Compound  Case  Method  Remark  Electron energy E<sub>max</sub> at peak ionization cross section [eV]
gaseous SiPhF2  name: difluoro(phenyl)silicon  binary-encounter-Bethe (BEB) theory on G0W0 levels//ωB97X-D3(BJ)  not checked against measurements  80